Relaxed structures from a DFT study of an extra Cl atom in amorphous Ti35Al15N50

They can include metastable forms, forms that only their symmetry keeps from distorting, and reference structures, such as a clean host or a free molecule. Many lattices were held, and may come from another functional. Learned potentials proposed many of the starting structures, and made any amorphous part.

A cell of the glass with one added Cl atom (18 Al, 1 Cl, 60 N and 42 Ti atoms), relaxed in r2SCAN:
121
Lattice="10.9604 0.0214 -0.0928 0.0251 11.1713 -0.1283 -0.0965 -0.1298 11.0848" pbc="T T T"
Ti 7.67 3.103 -0.079
Ti 4.613 5.21 -0.088
Al 8.972 9.352 -0.001
Ti 4.21 11.035 0.245
N 3.26 3.572 0.26
Al 10.357 4.778 0.515
Ti 7.516 6.988 0.484
Ti 6.946 0.441 0.563
N 10.927 1.111 0.6
N 5.992 4.019 0.65
N 10.803 9.188 0.554
Ti 1.98 1.825 0.673
N 5.721 9.822 0.679
Ti 4.732 7.904 1.083
N 9.218 6.168 1.199
N 2.511 0.033 1.292
Ti 1.872 9.293 1.367
N 8.518 10.624 1.385
N 5.175 1.264 1.52
N 7.923 2.027 1.535
N 3.953 5.974 1.519
Al 9.813 2.323 1.593
Ti 10.527 10.899 1.708
N 1.007 7.308 1.843
Ti 7.139 9.246 1.892
N 10.428 3.945 2.227
Ti 3.199 4.092 2.187
N 6.397 7.407 2.208
Ti 10.035 7.654 2.229
Ti 6.218 2.851 2.32
N 1.936 2.475 2.543
Ti 2.615 6.82 2.638
N 3.523 8.656 2.552
Ti 5.721 5.575 2.71
Al 9.089 5.112 2.799
Al 2.264 0.703 3.083
N 7.378 4.485 3.119
Al 5.256 0.431 3.246
Ti 8.056 0.716 3.16
N 9.922 1.18 3.22
N 1.057 10.365 3.179
N 4.621 3.816 3.397
Al 0.859 3.652 3.503
N 6.333 10.103 3.512
N 9.251 8.892 3.646
N 2.043 5.138 3.677
N 10.029 6.278 3.913
Ti 5.147 8.361 3.866
N 6.464 1.742 4.079
Ti 2.402 9.135 4.137
N 3.723 0.747 4.23
N 4.834 6.395 4.353
Al 10.735 9.831 4.441
Al 7.77 9.487 4.615
Ti 0.884 6.551 4.84
Ti 7.374 3.658 4.889
Al 3.445 5.286 4.934
Al 10.253 1.59 4.994
Ti 4.785 2.72 4.969
N 0.478 3.059 5.238
N 0.902 8.46 5.213
N 8.353 11.059 5.286
Ti 8.958 7.164 5.422
N 6.843 8.135 5.495
N 3.877 9.256 5.473
N 8.818 2.548 5.727
N 8.034 5.415 5.69
Ti 6.235 6.275 5.72
N -0.03 0.02 5.941
Al 3.75 -0.007 5.914
Ti 6.867 0.998 5.902
Ti 9.879 4.444 5.958
N 3.526 3.835 6.242
N 2.599 6.438 6.201
N 10.742 6.214 6.421
Ti 1.815 2.791 6.594
N 6.299 2.876 6.582
N 5.405 0.027 6.723
Al 3.051 8.127 6.688
N 9.361 8.786 6.652
Ti 5.697 9.199 6.843
Ti 9.438 10.831 6.942
N 2.491 0.902 7.035
Ti 0.181 8.012 7.124
Al 1.165 10.82 7.219
Al 2.661 5.181 7.462
N 5.959 5.575 7.532
Ti 8.272 2.629 7.591
Ti 4.993 3.712 7.722
Al 7.874 5.675 7.692
N 9.222 4.333 7.825
N 1.823 9.116 7.765
N 1.207 4.146 7.888
N 4.426 8.134 8.045
N 9.378 1.265 8.349
N 6.932 9.716 8.293
Ti 10.675 5.561 8.399
Ti 8.651 8.435 8.424
Ti 5.522 0.495 8.711
Al 4.939 6.517 8.735
N 4.339 2.261 8.867
Ti 2.873 1.041 9.027
N 3.627 5.186 9.046
N 10.662 7.539 8.978
Al 3.12 9.009 9.118
Ti 7.964 0.026 9.248
N 9.471 9.977 9.369
N 4.08 10.553 9.378
Ti 0.383 9.412 9.524
N 1.387 2.151 9.816
Ti 1.977 4.047 9.825
N 6.741 1.624 9.942
Ti 10.494 1.75 9.899
Cl 7.709 5.172 9.929
Ti 5.906 8.992 9.913
N 0.602 5.226 10.484
N 5.498 6.991 10.456
N 2.116 8.441 10.544
N 9.535 3.139 10.791
Ti 4.817 2.311 10.885
Ti 0.606 7.211 10.883

A cell of the glass after its guest was taken out (18 Al, 60 N and 42 Ti atoms), relaxed in r2SCAN:
120
Lattice="10.9604 0.0214 -0.0928 0.0251 11.1713 -0.1283 -0.0965 -0.1298 11.0848" pbc="T T T"
Al 9 9.337 -0.01
Ti 4.232 11.066 0.233
N 3.289 3.566 0.256
Ti 7.495 6.939 0.396
Ti 6.959 0.459 0.523
Al 10.354 4.796 0.516
N 10.835 9.207 0.534
N 10.907 1.149 0.612
N 6.124 4.153 0.607
N 5.719 9.819 0.645
Ti 1.99 1.838 0.673
N 9.165 6.133 1.134
Ti 4.71 7.891 1.058
N 2.535 0.051 1.287
N 8.506 10.642 1.322
Ti 1.881 9.318 1.368
N 5.209 1.287 1.493
N 7.936 2.048 1.506
N 3.947 5.974 1.504
Al 9.812 2.336 1.636
Ti 10.515 10.896 1.718
Ti 7.144 9.221 1.828
N 0.99 7.319 1.857
N 10.418 3.967 2.238
Ti 3.195 4.097 2.177
N 6.39 7.392 2.162
Ti 10.009 7.684 2.187
Ti 6.257 2.882 2.316
N 1.927 2.484 2.548
N 3.528 8.649 2.54
Ti 2.602 6.816 2.633
Ti 5.717 5.58 2.701
Al 9.067 5.144 2.782
Al 2.278 0.715 3.083
Ti 8.05 0.696 3.129
Al 5.271 0.443 3.229
N 9.896 1.194 3.248
N 7.381 4.495 3.174
N 1.081 10.387 3.179
N 4.628 3.805 3.36
Al 0.846 3.648 3.52
N 9.282 9.016 3.529
N 6.346 10.096 3.468
N 2.027 5.141 3.681
Ti 5.162 8.346 3.837
N 9.961 6.379 3.86
N 6.48 1.753 4.068
Ti 2.4 9.114 4.129
N 3.745 0.767 4.223
N 4.838 6.38 4.36
Al 10.751 9.853 4.423
Al 7.788 9.47 4.565
Ti 0.825 6.546 4.815
Ti 7.379 3.651 4.944
Al 10.209 1.592 5.035
Ti 4.774 2.732 4.951
Al 3.413 5.32 4.953
N 0.884 8.455 5.197
N 0.442 3.056 5.258
N 8.336 11.028 5.302
Ti 8.95 7.103 5.47
N 6.893 8.098 5.465
N 3.884 9.248 5.45
Ti 6.243 6.236 5.737
N 8.063 5.37 5.78
Al 3.761 -0.011 5.9
Ti 6.883 1.008 5.901
N 8.785 2.515 5.856
N -0.05 0.014 5.954
N 3.504 3.846 6.232
Ti 9.848 4.361 6.16
N 2.563 6.455 6.218
N 10.71 6.181 6.433
Ti 1.805 2.79 6.591
N 6.253 2.865 6.585
N 5.418 0.009 6.707
Al 3.063 8.135 6.687
N 9.376 8.752 6.667
Ti 5.73 9.188 6.816
Ti 9.421 10.791 6.944
N 2.491 0.899 7.019
Ti 0.196 7.974 7.113
Al 1.163 10.82 7.215
Al 2.613 5.181 7.463
N 5.975 5.567 7.58
Ti 8.179 2.592 7.74
Ti 4.986 3.713 7.744
N 1.828 9.121 7.758
N 1.161 4.126 7.889
Al 7.841 5.685 7.856
N 9.118 4.322 8.037
N 4.439 8.14 8.038
N 6.946 9.687 8.279
N 9.376 1.228 8.387
Ti 10.638 5.573 8.479
Ti 8.66 8.379 8.455
Ti 5.535 0.504 8.684
Al 4.918 6.513 8.729
N 4.33 2.243 8.858
Ti 2.869 1.026 9.018
N 3.6 5.187 9.037
N 10.727 7.543 8.981
Al 3.132 9.021 9.11
Ti 7.973 -0.007 9.245
N 9.477 9.93 9.367
N 4.093 10.564 9.365
Ti 0.399 9.405 9.518
N 1.394 2.143 9.824
Ti 1.983 4.045 9.828
N 6.788 1.654 9.877
Ti 10.497 1.772 9.905
Ti 5.893 8.991 9.883
N 5.551 6.934 10.426
N 0.625 5.229 10.511
N 2.168 8.441 10.559
N 9.507 3.214 10.737
Ti 4.859 2.344 10.838
Ti 0.651 7.217 10.889
Ti 7.609 3 10.976
Ti 4.539 5.076 10.978

A cell of the glass with one added Cl atom (18 Al, 1 Cl, 60 N and 42 Ti atoms), relaxed in r2SCAN:
121
Lattice="10.9604 0.0214 -0.0928 0.0251 11.1713 -0.1283 -0.0965 -0.1298 11.0848" pbc="T T T"
Ti 4.571 5.202 -0.056
N 8.238 8.344 -0.086
Al 9.097 10.079 -0.026
Ti 4.132 10.987 0.243
Ti 10.254 7.592 0.259
N 3.207 3.541 0.363
Ti 7.425 6.556 0.367
Al 10.358 4.679 0.453
N 10.855 9.542 0.529
N 6.037 4.08 0.639
N 5.703 9.787 0.625
Ti 6.934 0.438 0.696
N 10.891 1.197 0.733
Ti 1.918 1.821 0.751
Ti 4.631 7.911 1.036
N 9.214 6.043 1.06
N 1.133 7.212 1.104
Ti 1.822 9.273 1.238
N 2.509 0.042 1.435
N 5.153 1.207 1.531
N 7.888 2.072 1.551
Al 9.735 2.392 1.625
N 3.905 5.93 1.576
N 8.549 10.627 1.687
Ti 7.11 9.092 1.802
Ti 10.606 11.042 1.904
N 6.342 7.326 2.145
N 10.448 3.97 2.183
Ti 6.25 2.866 2.32
Ti 3.182 4.05 2.268
Ti 2.376 6.766 2.439
N 3.353 8.565 2.514
N 1.931 2.491 2.646
Al 9.143 5.183 2.779
Ti 5.704 5.597 2.798
N 7.398 4.509 3.143
Al 2.306 0.742 3.202
Ti 8.13 0.782 3.231
Al 5.269 0.439 3.286
N 9.922 1.355 3.326
Cl 8.999 8.301 3.382
N 0.985 10.492 3.381
Al 0.795 3.691 3.544
N 4.636 3.818 3.452
N 6.192 9.989 3.461
N 2.012 5.179 3.669
Ti 4.928 8.334 3.788
N 6.49 1.741 4.127
Ti 2.117 8.999 4.079
N 3.791 0.846 4.302
N 10.059 5.806 4.279
N 4.907 6.428 4.461
Al 7.496 9.485 4.662
Al 10.628 10.104 4.711
Ti 7.309 3.725 4.927
Al 3.444 5.358 4.934
Ti 0.813 6.511 4.915
Ti 4.782 2.711 5.023
N 8.638 10.832 5.072
Al 10.235 1.683 5.15
N 0.567 8.457 5.218
N 0.463 3.126 5.294
N 3.677 9.252 5.284
Ti 9.017 7.042 5.653
N 6.913 8.139 5.738
Al 3.861 11.079 5.745
N 8.728 2.58 5.818
N 7.959 5.415 5.788
Ti 7.115 0.995 5.899
Ti 6.274 6.295 5.939
Ti 9.827 4.488 6.007
N 0.03 0.211 6.185
N 2.541 6.506 6.191
N 3.539 3.942 6.255
N 5.595 11.065 6.509
Ti 1.864 2.807 6.57
N 10.725 6.177 6.633
Al 3.137 8.163 6.655
N 6.179 2.606 6.787
N 9.423 8.607 6.961
N 2.677 0.914 7.057
Ti 5.952 9.256 7.082
Ti 0.293 7.961 7.309
Ti 9.638 10.614 7.261
Al 1.308 10.843 7.271
Al 2.541 5.264 7.488
Ti 8.188 2.722 7.715
Ti 5.057 3.843 7.728
N 1.941 9.132 7.74
N 5.965 5.653 7.77
N 1.221 4.047 7.883
N 9.137 4.38 7.988
N 4.502 8.247 7.98
Ti 5.429 1.167 8.302
N 9.177 1.242 8.38
Ti 10.661 5.447 8.535
N 7.176 9.453 8.458
Al 7.613 5.283 8.776
Al 4.81 6.643 8.801
N 4.097 2.603 8.933
Ti 8.955 8.259 8.874
Al 3.324 9.326 8.986
Ti 2.802 1.115 9.062
Ti 7.789 0.078 9.243
N 3.299 5.581 9.191
N 9.641 10.13 9.295
N 4.177 10.918 9.301
N -0.051 7.467 9.418
Ti 0.549 9.468 9.594
Ti 2.035 3.88 9.815
N 1.261 2.064 9.898
N 6.452 1.382 10.023
Ti 10.362 1.629 9.954
Ti 6.41 8.769 10.133
Ti 1.695 6.845 10.337
N 0.638 4.979 10.444
N 5.523 6.913 10.471
N 2.63 8.716 10.583
N 9.414 3.104 10.741
Ti 4.77 2.317 10.925
Ti 7.478 2.952 10.869

A cell of the glass after its guest was taken out (18 Al, 60 N and 42 Ti atoms), relaxed in r2SCAN:
120
Lattice="10.9604 0.0214 -0.0928 0.0251 11.1713 -0.1283 -0.0965 -0.1298 11.0848" pbc="T T T"
Ti 4.593 5.202 -0.065
N 8.268 8.341 -0.12
Al 9.128 10.068 -0.063
Ti 10.288 7.577 0.24
Ti 4.152 10.988 0.247
N 3.195 3.544 0.373
Ti 7.444 6.583 0.373
Al 10.362 4.649 0.471
N 10.878 9.527 0.51
N 5.755 9.771 0.613
Ti 6.936 0.42 0.672
N 6.03 4.08 0.678
N 10.866 1.159 0.795
Ti 1.898 1.814 0.763
N 9.228 6.036 1.027
N 1.175 7.225 1.104
Ti 4.701 7.904 1.063
Ti 1.812 9.294 1.261
N 2.538 0.051 1.401
N 5.157 1.193 1.537
N 7.869 2.044 1.583
N 3.94 5.932 1.575
N 8.543 10.611 1.617
Al 9.718 2.362 1.683
Ti 7.157 9.108 1.816
Ti 10.54 10.972 1.966
N 10.412 3.963 2.235
N 6.435 7.327 2.174
Ti 6.217 2.87 2.317
Ti 3.173 4.061 2.264
Ti 2.42 6.778 2.434
N 3.454 8.552 2.52
N 1.92 2.474 2.656
Al 9.121 5.243 2.764
Ti 5.715 5.592 2.78
N 7.405 4.5 3.142
Al 2.315 0.717 3.173
Ti 8.033 0.739 3.177
Al 5.277 0.427 3.297
N 1.072 10.391 3.288
N 9.841 1.262 3.379
N 4.631 3.822 3.441
N 6.384 10.055 3.471
Al 0.797 3.658 3.556
N 1.995 5.18 3.67
Ti 5.095 8.334 3.83
N 6.449 1.758 4.135
N 9.968 6.164 4.123
Ti 2.261 9.004 4.077
N 3.78 0.818 4.292
N 4.912 6.422 4.452
Al 7.812 9.453 4.642
Al 10.687 9.876 4.57
Ti 7.302 3.732 4.919
Ti 0.788 6.53 4.864
Ti 4.747 2.755 5.022
Al 3.423 5.398 4.952
Al 10.175 1.634 5.171
N 0.762 8.43 5.246
N 0.404 3.103 5.303
N 3.798 9.257 5.313
Ti 8.995 7.08 5.597
N 6.933 8.118 5.626
N 8.307 10.9 5.628
N 7.98 5.418 5.775
Al 3.804 11.107 5.765
Ti 6.951 1.012 5.925
N 8.68 2.572 5.856
Ti 6.284 6.29 5.919
N 10.895 0.071 5.963
Ti 9.787 4.47 6.076
N 2.554 6.533 6.214
N 3.517 3.963 6.253
Ti 1.847 2.834 6.56
N 10.72 6.147 6.575
N 5.446 -0.033 6.726
Al 3.172 8.183 6.661
N 6.118 2.685 6.833
N 9.469 8.58 6.934
N 2.553 0.93 7.027
Ti 5.974 9.293 6.975
Ti 9.585 10.597 7.2
Al 1.241 10.807 7.199
Ti 0.357 7.912 7.294
Al 2.503 5.299 7.509
Ti 8.16 2.718 7.736
N 1.97 9.15 7.738
Ti 4.992 3.883 7.775
N 5.972 5.663 7.759
N 1.207 4.05 7.893
N 9.129 4.377 8.003
N 4.559 8.288 7.983
Ti 5.368 1.18 8.354
N 9.17 1.234 8.373
N 7.179 9.471 8.397
Ti 10.678 5.457 8.531
Al 7.61 5.301 8.776
Al 4.829 6.664 8.791
Ti 8.984 8.262 8.836
N 4.02 2.585 8.935
Al 3.35 9.349 8.985
Ti 2.704 1.102 9.052
Ti 7.784 0.076 9.235
N 3.33 5.577 9.186
N 9.657 10.122 9.271
N 4.146 10.97 9.312
N -0.038 7.473 9.412
Ti 0.58 9.468 9.584
Ti 2.027 3.878 9.827
N 1.213 2.07 9.929
N 6.46 1.421 10.012
Ti 10.328 1.579 9.995
Ti 6.434 8.767 10.088
Ti 1.728 6.859 10.321
N 0.629 4.986 10.453
N 5.546 6.917 10.467
N 2.64 8.73 10.573
N 9.407 3.076 10.769
Ti 4.746 2.317 10.927
Ti 7.471 2.948 10.9

A cell of the glass after its guest was taken out (18 Al, 60 N and 42 Ti atoms), relaxed in r2SCAN:
120
Lattice="10.9604 0.0214 -0.0928 0.0251 11.1713 -0.1283 -0.0965 -0.1298 11.0848" pbc="T T T"
Al 9.054 9.48 0.044
Ti 4.161 11.039 0.197
N 3.205 3.566 0.304
Ti 7.557 6.923 0.303
Al 10.326 4.807 0.462
Ti 6.944 0.425 0.55
N 10.863 9.432 0.63
N 5.708 9.806 0.575
N 10.862 1.209 0.691
Ti 1.915 1.848 0.704
N 6.008 4.101 0.679
Ti 4.69 7.899 1.032
N 9.194 6.171 1.122
N 2.513 0.069 1.329
N 1.02 7.173 1.326
Ti 1.83 9.327 1.31
N 8.512 10.646 1.436
N 5.161 1.227 1.478
N 7.86 2.049 1.494
N 3.943 5.955 1.524
Al 9.706 2.404 1.599
Ti 7.131 9.188 1.816
Ti 10.521 11.006 1.824
Ti 10.126 7.665 2.047
N 6.394 7.376 2.146
N 10.4 3.987 2.201
Ti 3.193 4.086 2.211
Ti 6.217 2.877 2.275
Ti 2.463 6.794 2.477
N 3.47 8.59 2.496
N 1.917 2.494 2.585
Ti 5.722 5.61 2.702
Al 9.067 5.178 2.757
Al 2.286 0.738 3.122
Ti 8.008 0.749 3.076
N 7.377 4.476 3.106
Al 5.243 0.444 3.239
N 1.061 10.44 3.244
N 9.81 1.257 3.303
N 4.627 3.82 3.407
Al 0.8 3.656 3.507
N 6.308 10.084 3.452
N 9.27 8.928 3.601
N 2.026 5.154 3.65
N 10.088 6.405 3.745
Ti 5.095 8.341 3.84
N 6.451 1.753 4.088
Ti 2.296 9.059 4.063
N 3.75 0.811 4.251
N 4.925 6.407 4.396
Al 7.749 9.456 4.527
Al 10.705 9.825 4.468
Ti 0.874 6.54 4.792
Ti 7.324 3.688 4.874
Al 3.463 5.363 4.917
Ti 4.756 2.766 5.001
Al 10.149 1.598 5.101
N 0.388 3.061 5.244
N 0.858 8.445 5.226
Ti 9.066 7.129 5.345
N 3.826 9.252 5.338
N 6.934 8.111 5.515
N 8.297 10.906 5.458
N 8.129 5.42 5.558
Ti 6.362 6.243 5.807
Al 3.773 -0.053 5.871
N 10.846 0.011 5.913
Ti 6.933 1.006 5.874
N 8.674 2.515 5.877
Ti 9.764 4.386 6.123
N 3.538 3.928 6.223
N 2.571 6.505 6.183
N 10.694 6.136 6.386
Ti 1.833 2.813 6.505
N 5.45 -0.053 6.693
Al 3.13 8.171 6.654
N 9.467 8.597 6.806
N 6.136 2.628 6.85
Ti 5.902 9.235 6.883
N 2.498 0.902 6.99
Ti 9.418 10.658 7.045
Ti 0.333 7.866 7.156
Al 1.176 10.796 7.189
Al 2.576 5.228 7.437
N 6.055 5.677 7.645
N 1.881 9.133 7.734
Ti 8.149 2.639 7.783
Ti 5.057 3.855 7.809
N 1.2 4.06 7.818
N 9.123 4.344 7.978
N 4.507 8.254 8.004
N 7.16 9.458 8.282
Ti 5.395 1.057 8.391
N 9.248 1.188 8.413
Ti 10.692 5.479 8.463
Ti 8.942 8.232 8.647
Al 4.871 6.608 8.718
Al 7.636 5.318 8.752
N 4.078 2.481 8.892
Ti 2.723 1.075 8.999
Al 3.253 9.256 9.009
N 3.469 5.401 9.067
Ti 7.929 11.074 9.123
N -0.063 7.431 9.223
N 4.119 10.862 9.267
N 9.573 9.958 9.376
Ti 0.481 9.341 9.685
N 1.262 2.095 9.847
Ti 2.048 3.907 9.774
N 6.583 1.491 9.906
Ti 10.361 1.742 9.954
Ti 6.175 8.829 9.952
N 0.624 4.986 10.397
N 5.532 6.926 10.421
Ti 1.388 6.878 10.531
N 2.467 8.64 10.562
N 9.393 3.2 10.759
Ti 4.751 2.346 10.88
Ti 7.444 3.021 10.858
Ti 4.519 5.089 10.953

A cell of the glass after its guest was taken out (18 Al, 60 N and 42 Ti atoms), relaxed in r2SCAN:
120
Lattice="10.9604 0.0214 -0.0928 0.0251 11.1713 -0.1283 -0.0965 -0.1298 11.0848" pbc="T T T"
Ti 4.642 5.211 -0.079
Al 8.946 9.539 0.009
Ti 7.622 6.938 0.127
Ti 10.516 7.361 0.147
N 3.219 3.56 0.303
Ti 4.118 10.996 0.252
Al 10.277 4.608 0.387
N 10.854 9.382 0.484
N 6 4.025 0.647
N 5.718 9.785 0.641
Ti 6.906 0.394 0.665
N 10.852 1.163 0.673
Ti 1.912 1.836 0.72
N 9.204 6.055 0.956
Ti 4.758 7.904 1.078
N 1.324 7.202 1.176
Ti 1.802 9.219 1.304
N 2.469 0.059 1.352
N 5.126 1.234 1.521
N 7.904 2.026 1.539
N 4.025 5.942 1.569
N 8.54 10.525 1.571
Al 9.75 2.291 1.712
Ti 10.526 10.916 1.776
Ti 7.088 9.181 1.941
N 10.411 3.926 2.128
N 6.447 7.362 2.146
Ti 3.224 4.059 2.228
Ti 6.237 2.849 2.291
Ti 2.56 6.784 2.502
N 3.51 8.591 2.539
N 1.907 2.502 2.588
Al 9.157 5.237 2.682
Ti 5.791 5.629 2.738
N 7.432 4.51 3.048
Al 2.221 0.721 3.118
Ti 8.019 0.702 3.156
N 1.009 10.314 3.202
Al 5.22 0.442 3.264
N 9.871 1.166 3.302
Al 0.792 3.721 3.493
N 4.673 3.844 3.458
N 6.253 10.068 3.524
N 2.081 5.152 3.657
Ti 5.05 8.364 3.971
N 9.117 8.711 4.001
N 6.436 1.746 4.078
N 10.166 5.862 4.131
Ti 2.296 9.056 4.096
N 3.692 0.823 4.236
N 4.99 6.376 4.438
Al 10.658 9.707 4.473
Al 7.636 9.498 4.714
Ti 7.385 3.756 4.845
Al 3.52 5.316 4.926
Ti 0.933 6.476 4.886
Ti 4.741 2.709 4.981
Al 10.185 1.579 5.086
N 0.431 3.055 5.224
Ti 9.141 7.211 5.297
N 0.866 8.392 5.281
N 3.802 9.313 5.441
N 8.247 11.016 5.479
N 8.004 5.582 5.609
N 8.752 2.622 5.746
N 6.669 8.264 5.689
N 10.844 11.117 5.754
Al 3.665 0.044 5.888
Ti 6.904 1.129 5.911
Ti 9.82 4.526 5.928
Ti 6.349 6.386 5.93
N 3.532 3.865 6.239
N 2.651 6.444 6.205
N 6.244 3.073 6.418
Ti 1.812 2.834 6.518
N 10.775 6.177 6.529
N 5.323 0.233 6.667
Al 3.034 8.157 6.668
N 9.369 8.574 6.892
Ti 5.63 9.399 6.878
N 2.389 0.939 7.003
Ti 9.407 10.637 7.048
Al 1.114 10.812 7.208
Ti 0.24 7.935 7.265
Al 2.634 5.189 7.478
Ti 8.204 2.743 7.67
N 5.951 5.648 7.703
Ti 5.128 3.781 7.757
N 1.846 9.156 7.764
N 1.223 4.069 7.884
N 9.106 4.464 7.867
N 4.449 8.251 8.019
N 9.208 1.209 8.297
N 6.805 9.967 8.316
Ti 10.663 5.458 8.451
Ti 5.448 0.663 8.638
Al 7.599 5.322 8.718
Al 4.835 6.629 8.778
Ti 8.906 8.182 8.788
N 4.241 2.368 8.863
Ti 2.753 1.161 8.978
Al 3.218 9.255 8.998
N 3.35 5.517 9.192
Ti 7.944 0.021 9.343
N -0.008 7.452 9.303
N 9.552 10.015 9.339
N 4.007 10.837 9.328
Ti 0.471 9.403 9.65
Ti 1.963 3.975 9.842
Ti 10.395 1.619 9.895
N 1.275 2.1 9.868
Ti 6.155 8.922 9.942
N 6.587 1.493 10.042
Ti 1.847 6.825 10.359
N 9.401 3.103 10.537
N 0.559 5.098 10.467
N 5.521 6.955 10.457
N 2.568 8.7 10.594
Ti 4.761 2.314 10.902
Ti 7.495 2.95 10.899

A cell of the glass with one added Cl atom (18 Al, 1 Cl, 60 N and 42 Ti atoms), relaxed in r2SCAN:
121
Lattice="10.9604 0.0214 -0.0928 0.0251 11.1713 -0.1283 -0.0965 -0.1298 11.0848" pbc="T T T"
Ti 4.275 11.106 0.203
N 3.216 3.49 0.292
Ti 7 0.549 0.538
Ti 7.102 6.26 0.536
N 10.853 0.981 0.575
N 5.688 9.763 0.561
Ti 1.945 1.826 0.651
N 6.112 4.305 0.747
Al 10.471 4.969 0.74
N 0.118 8.978 0.798
Ti 4.546 7.853 0.977
N 2.63 0.087 1.346
N 9.006 6.149 1.311
Ti 2.031 9.443 1.375
N 5.261 1.265 1.492
N 7.925 2.105 1.506
Al 9.825 2.327 1.496
N 0.748 6.383 1.543
N 8.363 10.682 1.462
N 3.839 5.902 1.553
Ti 10.367 10.711 1.607
Ti 7.023 9.172 1.759
Ti 3.166 4.017 2.212
N 6.262 7.36 2.157
Ti 10.155 7.502 2.182
Ti 6.266 2.906 2.336
N 10.34 3.904 2.349
Ti 2.322 6.676 2.511
N 3.448 8.507 2.525
N 1.858 2.458 2.55
Ti 5.637 5.536 2.723
Al 9.01 5.087 2.9
Al 2.238 0.714 3.119
Al 5.251 0.43 3.244
Ti 8.076 0.731 3.154
N 9.902 1.087 3.227
N 7.312 4.447 3.223
N 1.089 10.36 3.178
N 4.58 3.766 3.44
N 6.267 10.01 3.39
N 9.295 8.888 3.538
Al 0.808 3.626 3.551
N 2.033 5.1 3.744
Ti 5.078 8.216 3.802
N 10.044 6.322 3.886
N 6.45 1.737 4.068
Ti 2.293 8.985 4.085
N 3.73 0.79 4.242
Al 10.721 9.823 4.408
N 4.958 6.308 4.519
Al 7.749 9.404 4.472
Ti 0.87 6.521 4.852
Al 10.203 1.568 5.015
Ti 4.676 2.663 4.993
Ti 7.365 3.609 4.987
Al 3.451 5.307 4.985
N 8.243 10.986 5.211
N 0.426 3 5.259
N 0.859 8.455 5.271
Ti 9.025 7.101 5.427
N 3.828 9.215 5.382
N 6.96 8.099 5.542
N 8.13 5.346 5.649
N 8.75 2.469 5.834
Al 3.775 11.094 5.753
N 10.842 -0.001 5.899
Ti 6.834 1.018 5.914
Ti 6.387 6.245 5.873
Ti 9.815 4.364 6.169
N 2.554 6.447 6.246
N 3.454 3.823 6.263
N 10.672 6.191 6.444
N 6.165 2.916 6.499
Ti 1.789 2.708 6.566
N 5.39 0 6.724
Al 3.087 8.137 6.688
N 9.443 8.798 6.72
Ti 9.255 10.82 6.846
Ti 5.836 9.232 6.864
N 2.486 0.834 7.009
Ti 0.229 7.946 7.136
Al 1.162 10.783 7.204
Al 2.499 5.13 7.458
N 6.037 5.573 7.664
Ti 8.118 2.558 7.775
Ti 4.982 3.724 7.806
N 1.813 9.103 7.815
N 1.05 4.008 7.862
N 4.478 8.167 8.035
N 9.141 4.279 8.061
N 7.075 9.871 8.268
Ti 10.559 5.701 8.442
N 9.572 1.45 8.532
Ti 8.901 8.583 8.598
Ti 5.586 0.537 8.71
Al 7.635 5.317 8.712
Al 4.859 6.5 8.717
N 4.281 2.224 8.868
Ti 2.834 0.961 9.039
N 3.546 5.167 8.991
N 10.687 7.575 9.082
Al 3.153 8.998 9.138
Ti 10.437 3.199 9.248
Ti 8.099 0.125 9.288
N 9.735 10.18 9.347
N 4.115 10.553 9.344
Al 10.856 0.663 9.718
Ti 5.845 9.083 9.745
N 6.827 1.732 9.85
N 1.245 2.06 9.804
Ti 2.043 3.918 9.795
Ti 0.468 9.277 9.755
N 0.502 5.027 10.285
N 5.431 6.825 10.439
N 2.379 8.271 10.65
Ti 4.851 2.359 10.82
Ti 0.814 7.035 10.836
Cl 8.019 8.152 10.788
Ti 7.575 3.186 10.919
N 9.507 3.369 10.916
Ti 4.393 5.047 10.969
